First-principles data

Crystal & Space group & System & Theory & Remark & Result \\
\hline
Mo atom inserted into amorphous Y$_2$O$_3$ & - & in charge state +2, E$_F$ = (E$_{VBM}$ + E$_{CBM}$)/2, averaged over the most favourable site per cell & PBEsol on r²SCAN geometries & not checked against measurements; a learned potential made the glass; an electronic state is unsure; the glass settled further in some cells & solution energy (against bulk Mo) 1.68 eV; solution energy (against a free Mo atom) -5.44 eV \\
cubic TaC (tantalum monocarbide) & Fm$\bar{3}$m, #225 & Fe incorporated on the Ta sublattice (FeTa), element-rich limits at μ$_i$ = μ$_i$(pure element) or where a vacancy formation energy reaches zero, other compounds neglected & r²SCAN & not checked against measurements & solution energy (Ta-rich, Fe from bulk Fe) 1.96 eV; solution energy (C-rich, Fe from bulk Fe) 1.33 eV \\
orthorhombic ZrSi$_2$ (zirconium disilicide) & Cmcm, #63 & Cd incorporated on the Zr sublattice (CdZr) & RPBE on r²SCAN geometries & not checked against measurements & solution energy (against bulk Cd and bulk Zr) 4.54 eV \\
cubic RuSi (ruthenium monosilicide) & Pm$\bar{3}$m, #221 & Na incorporated on the Ru sublattice (NaRu) & r²SCAN & not checked against measurements & solution energy (against bulk Na and bulk Ru) 4.23 eV \\
TiC & Fm-3m & interstitial Cr & PBEsol on r²SCAN geometries & not checked against measurements & solution energy (against bulk Cr) 6.74 eV \\
cubic RuAl (ruthenium aluminide) & Pm$\bar{3}$m, #221 & Rh incorporated on the Al sublattice (RhAl) & r²SCAN & not checked against measurements & solution energy (against bulk Rh and bulk Al) 2.31 eV \\
one excess Ni atom in hydrogenated a-SiCN at 21 at.% H & - & in charge state +2, E$_F$ = (E$_{VBM}$ + E$_{CBM}$)/2, averaged over the most favourable site per cell & PBEsol on r²SCAN geometries & not checked against measurements; the glass is a bond-switching model; the guest binds to a flaw of the glass in some cells; the glass settled further in some cells & solution energy (against bulk Ni) 1.75 eV; solution energy (against a free Ni atom) -3.71 eV \\
Hf atom inserted into amorphous Si$_3$N$_4$ & - & in charge state +3, E$_F$ = (E$_{VBM}$ + E$_{CBM}$)/2, averaged over the most favourable site per cell & r²SCAN+rVV10 on r²SCAN geometries & not checked against measurements; a learned potential made the glass; the guest binds to a flaw of the glass in some cells; charge or spin leaves the guest in some cells & solution energy (against bulk Hf) 1.61 eV; solution energy (against a free Hf atom) -5.07 eV \\
cubic TiN (titanium mononitride) & Fm$\bar{3}$m, #225 & vanadium incorporated on the Ti sublattice & RPBE on r²SCAN geometries & not checked against measurements & solution energy (against bulk V and bulk Ti) 1.40 eV \\
amorphous Y2Si2O7 & - & one triplet O2 molecule, at one cell's lowest site, centred 2.42 Å from the nearest atom of the undisturbed glass, closest contact O to O 2.53 Å & r²SCAN on r²SCAN+rVV10 geometries & not checked against measurements; a learned potential made the glass; the search can miss sites where the gas takes an electron or reacts & solution energy (from the free gas, negative if bound) 0.52 eV \\
trigonal Ta$_2$N (ditantalum nitride) & P$\bar{3}$1m, #162 & interstitial In atom ($\mathrm{In_{i}}$) & optB86b-vdW on r²SCAN geometries & not checked against measurements & solution energy (against bulk In) 8.94 eV \\
Ta2C & P-3m1 & N trapped at a vacancy of C, N next to 6 Ta, including the vacancy's formation, N taken from N2 gas, removed C referred to the pure element & r²SCAN+rVV10 on rescaled r²SCAN geometries & not checked against measurements & solution energy (without zero-point energy) -0.93 eV; solution energy (with zero-point energy from r2SCAN) -0.91 eV \\
single Sc impurity in porous organosilicate glass (SiCOH) with methyl groups numbering two-thirds of the Si atoms & - & in charge state +1, E$_F$ = (E$_{VBM}$ + E$_{CBM}$)/2, averaged over the most favourable site per cell & r²SCAN+rVV10 on r²SCAN geometries & not checked against measurements; the glass is a bond-switching model & solution energy (against bulk Sc) -0.56 eV; solution energy (against a free Sc atom) -4.76 eV \\
excess Sn atom dissolved in methylated organosilicate (SiCOH), one –CH3 per Si & - & charge state 0, averaged over the lowest-energy site in each cell & r²SCAN & not checked against measurements; the glass is a bond-switching model & solution energy (against bulk Sn) 2.16 eV; solution energy (against a free Sn atom) -0.96 eV \\
orthorhombic TiSi$_2$ (titanium disilicide) & Cmcm, #63 & Cd incorporated on the Ti sublattice (CdTi), element-rich limits at μ$_i$ = μ$_i$(pure element) or where a vacancy formation energy reaches zero, other compounds neglected & RPBE on r²SCAN geometries & not checked against measurements & solution energy (Ti-rich, Cd from bulk Cd) 4.80 eV; solution energy (Si-rich, Cd from bulk Cd) 3.43 eV \\
cubic ZrC (zirconium monocarbide) & Fm$\bar{3}$m, #225 & Ir incorporated on the Zr sublattice (IrZr) & RPBE on r²SCAN geometries & not checked against measurements & solution energy (against bulk Ir and bulk Zr) 4.37 eV \\
Mo3Si & Pm-3n & Ru on Mo's site, rich limits set by the pure elements or spontaneous vacancies, ignoring other compounds & PBEsol on r²SCAN geometries & not checked against measurements & solution energy (Mo-rich, Ru from bulk Ru) 0.58 eV; solution energy (Si-rich, Ru from bulk Ru) 0.09 eV \\
hexagonal WC (tungsten carbide) & P$\bar{6}$m2, #187 & Ca incorporated on the W sublattice (CaW) & r²SCAN & not checked against measurements; may not be converged with the cell's size & solution energy (against bulk Ca and bulk W) 5.85 eV \\
RhSi & Pnma & Al on Rh's site, rich limits set by the pure elements or spontaneous vacancies, ignoring other compounds & PBEsol on r²SCAN geometries & not checked against measurements & solution energy (Rh-rich, Al from bulk Al) 1.75 eV; solution energy (Si-rich, Al from bulk Al) -0.02 eV \\
tetragonal Ta (tantalum metal) & P4$_2$/mnm, #136 & substitutional Mn (MnTa), lowest-energy inequivalent site & optB86b-vdW on r²SCAN geometries & not checked against measurements & solution energy (against bulk Mn) -0.08 eV \\
excess Au atom dissolved in methylated organosilicate (SiCOH), one –CH3 per Si & - & in charge state -1, E$_F$ = (E$_{VBM}$ + E$_{CBM}$)/2, averaged over the most favourable site per cell & HSE06 on r²SCAN geometries & not checked against measurements; the glass is a bond-switching model & solution energy (against a free Au atom) 0.45 eV \\
Ti3SiC2 & P63/mmc & O trapped at a vacancy of Si, O next to 3 Ti, including the vacancy's formation, O taken from O2 gas, removed Si referred to the pure element & PBEsol on rescaled r²SCAN geometries & not checked against measurements & solution energy (without zero-point energy) -1.42 eV; solution energy (with zero-point energy from r2SCAN) -1.39 eV \\
cubic AlIr & Pm$\bar{3}$m, #221 & interstitial I atom ($\mathrm{I_{i}}$), lowest-energy site, I coordinated by 2 Al and 4 Ir, host Al atoms pushed off their lattice sites, referenced to I2 gas & PBEsol on rescaled r²SCAN geometries & not checked against measurements; the real crystal is probably full of vacancies, unlike this ideal one; the small cell strains the interstitial, raising its energy & solution energy (without zero-point energy) 13.08 eV; solution energy (with zero-point energy from r2SCAN) 13.12 eV \\
a-Zr$_2$Al$_2$O$_7$ & - & one Ne atom, guest in the most stable position of one cell, its centre 2.55 Å from the nearest atom of the empty glass, nearest guest–host pair Ne–O at 2.61 Å & PBE0-D3(BJ) on r²SCAN+rVV10 geometries & not checked against measurements; a learned potential made the glass & solution energy (from the free gas, negative if bound) 0.42 eV \\